DFT results

r2SCAN gives ZnAu<sub>2</sub>Al (Cm, monoclinic) an atomic volume of 16.1 Å^3/atom.